Simulation summary

With HSE06 hybrid DFT, we obtain for a near-interface V_C at SiO₂/4H-SiC(11̄00) (3.7 Å inside the 4H-SiC as measured from interface 1, site with 4 bonds to Si) (remark: one site in one model; this method missed its lab check) an isotropic 29Si hyperfine parameter at the most spin-polarized atom in charge state -1 of -313.1 MHz.
With HSE06 hybrid DFT, we obtain for an O vacancy near the interface of HfO2/SiO2 on Si(110) (0.2 Å into the amorphous SiO2 from interface 1, the upper (110) face of Si against SiO2, at a site bonded to 2 Si) (remark: one site in one model; this method missed its lab check) an isotropic 29Si hyperfine parameter at the most spin-polarized atom in charge state -1 of -305.7 MHz.
Calculations on interstitial H near the interface of SiO₂ on Si₀.₇₅Ge₀.₂₅(001) strained to Si (distance to interface 2 = 1.0 Å, in a-SiO₂, CN(O) = 1 at q = +1, CN(Si) = 1 at q = -1) with HSE06 hybrid DFT (remark: one site in one model; its rebonding leaves an atom further out short of a bond; this method missed its lab check) yield an isotropic 29Si hyperfine parameter at the most spin-polarized atom in charge state 0 of -255.8 MHz.